r2SCAN, with a whole hole predicts that Ca7Mg2Sb2Te6 (P-3m1) (element: Mg, hole: whole) has a Mg K-edge energy at the first inflection point (full core hole) of 1305.1 eV, an energy of the first absorption maximum at the magnesium K edge in the full-core-hole (FCH) approximation of 1306.7 eV, a σ_abs at the first Mg K-edge XAS peak (FCH) of 0.273 Mb and a Mg K-edge XANES main peak position with a full core hole of 1306.7 eV.